We ran PET-OMAD-S (machine-learned potential) on trigonal Si3Sn5 [P3m1] and found that its lowest optical phonon frequency at Γ (imaginary shown as negative) is 27.63 1/cm. We ran PW91 on a free-standing 2D crystal of Bi2GeSe2Te2 (-2% uniaxial strain in its plane, at right angles to a shortest lattice vector) (remark: doubtful) and found that its electron work function is 4.46 eV. We ran DFT-PBE on monoclinic AgGa2In [C2/m] and found that its density of states N(E) averaged over approximately E_F ± 0.2 eV is 0.346 states/eV per atom and its mean carrier speed at the Fermi energy is 12.12 10⁵ m/s. We ran PET-OMat-S (machine-learned potential) on GeSi4C5 [P3m1] (remark: without LO-TO splitting) and found that its top zone-centre optical mode is 905 1/cm. We ran DFT-HSE06 on rhombohedral BiSSbTe2 [R3m] and found that its calculated min. direct gap is 0.470 eV. When rhombohedral Ge7Si2Sn [R3m] (+2.25% biaxial strain in the (0001) plane) is calculated with DFT-PBE (remark: doubtful), the density of states N(E) averaged over approximately E_F ± 0.2 eV is 0.038 states/eV per atom. When orthorhombic Si4Sn [Imma] is calculated with DFT-PBE (remark: doubtful: the gap is so narrow that the bands may be crossed or inverted), the calculated min. direct gap is 0.069 eV. We ran DFT-PBE on hexagonal CoMo2NiP2 [P-62m] (+0.5% biaxial strain in the (0001) plane) and found that its average volume per atom is 12.3 A^3/atom. We ran HSE06@PBE on Hf2SnGeO8 [Immm] and found that its calculated VBM–CBM gap is 3.84 eV. When monoclinic AlO3Sc [C2/m] (+4.5% biaxial strain in the (001) plane, other dimensions held) is calculated with DFT-PBEsol, the electron effective mass is 0.53 mₑ. When In4Te2SeS [P3m1] (-1.5% biaxial strain in the (0001) plane) is calculated with PBE+D3(BJ), the length of lattice vector a is 4.081 Å, the lattice constant c is 17.17 Å, the ρ is 5.536 g/cc, the average nearest-neighbor distance ⟨d_NN⟩ is 2.715 Å, the minimum first-shell distance around S is 2.591 Å and the longest center-to-vertex distance in the S coordination polyhedron is 2.591 Å. We ran DFT-PBE on monoclinic MoSe7TeW3 [Cm] (+3.38% shear strain between [001] and [010]) and found that its calculated VBM–CBM gap is 0.91 eV.